monoclinic MoS4Sn [No. 8] / rVV10 / ΔHf -0.45 eV atom⁻¹
orthorhombic AgAu2Cu3In3Y3 [No. 44] / r²SCAN / ΔHf -0.50 eV atom⁻¹
orthorhombic GeLi3Rh6Si2 [No. 71] / r²SCAN / ΔHf -0.81 eV atom⁻¹
Ra2YBiO6 [C2/m] / PBEsol / ΔHf -2.46 eV atom⁻¹
tetragonal SbScZn2 [No. 139] / PET-MAD-S 1.6 (machine-learned potential) / ΔHf -0.31 eV atom⁻¹
tetragonal IrTa8 [No. 139] / rev-vdW-DF2 (remark: doubtful: it includes the strain energy of another functional's geometry) / ΔHf -0.20 eV atom⁻¹
tetragonal ordered Ta0.5Nb1.5Se [No. 99] / LDA / ΔHf -0.54 eV atom⁻¹
tetragonal GaMg2PtSr [No. 107] / r²SCAN / ΔHf -0.61 eV atom⁻¹